Computed values

| Compound | Case | Method | Remark | Result |
|---|---|---|---|---|
| gaseous Ru(dmap)3 | dmap: 1-dimethylamino-2-propoxo | ωB97M-V//PBE0-D3(BJ) | - | ground-state spin multiplicity 2 |
| gaseous Zr(OtBu) | name: (tert-butoxo)zirconium | ωB97M-V//ωB97X-D3(BJ) | - | spin multiplicity of the ground state 2 |
| gaseous MnBr | name: manganese monobromide | ωB97M-V//ωB97X-D3(BJ) | - | spin multiplicity of the ground state 7 |
| gaseous WMe4 | name: tetramethyltungsten | ωB97M-V//ωB97X-D3(BJ) | - | spin multiplicity of the ground state 3 |
| gaseous WCl3(OH)⁻ | anion of: trichloro(hydroxo)tungsten | ωB97M-V//ωB97X-D3(BJ) | - | spin multiplicity of the ground state 4 |
| gaseous MoHCl3 | - | ωB97M-V//PBE0-D3(BJ) | - | ground-state spin multiplicity 3 |
| gaseous Co(MeCp)2 | - | ωB97M-V//PBE0-D3(BJ) | a ground state's spin is unsure | ground-state spin multiplicity 2 |
| gaseous RuHF3⁺ | cation of: trifluorohydridoruthenium | ωB97M-V//ωB97X-D3(BJ) | - | spin multiplicity of the ground state 2 |
| gaseous Mo(NH2)4⁻ | anion of: tetraamidomolybdenum | ωB97M-V//ωB97X-D3(BJ) | a ground state's spin is unsure | spin multiplicity of the ground state 2 |
| gaseous RuCl2(NH2)⁻ | anion of: amidodichlororuthenium | ωB97M-V//ωB97X-D3(BJ) | - | spin multiplicity of the ground state 3 |
| gaseous Si(O)Me⁻ | anion of: methyloxosilicon | ωB97M-V//ωB97X-D3(BJ) | - | spin multiplicity of the ground state 1 |
| gaseous HfMe2 | - | ωB97M-V//PBE0-D3(BJ) | - | ground-state spin multiplicity 1 |
| gaseous Co(SiH3)(CO)2⁻ | anion of: dicarbonyl(silyl)cobalt | ωB97M-V//ωB97X-D3(BJ) | - | spin multiplicity of the ground state 2 |
| gaseous Ir(cod)Cp | cod: 1,5-cyclooctadiene | ωB97M-V//PBE0-D3(BJ) | - | ground-state spin multiplicity 1 |
| gaseous Ta(NtBu)H⁻ | anion of: (tert-butylimido)hydridotantalum | ωB97M-V//ωB97X-D3(BJ) | - | spin multiplicity of the ground state 2 |
| gaseous AlBr2⁻ | anion of: aluminium dibromide | ωB97M-V//ωB97X-D3(BJ) | - | spin multiplicity of the ground state 1 |
| gaseous SCl3⁻ | anion of: sulfur trichloride | ωB97M-V//ωB97X-D3(BJ) | - | spin multiplicity of the ground state 1 |
| gaseous HfCl2(OEt)⁻ | anion of: dichloro(ethoxo)hafnium | ωB97M-V//ωB97X-D3(BJ) | - | spin multiplicity of the ground state 1 |
| gaseous ZrCl2(OiPr)⁻ | anion of: dichloro(isopropoxo)zirconium | ωB97M-V//ωB97X-D3(BJ) | - | spin multiplicity of the ground state 1 |
| gaseous IrFCl2⁺ | cation of: dichlorofluoroiridium | ωB97M-V//ωB97X-D3(BJ) | a ground state's spin is unsure | spin multiplicity of the ground state 2 |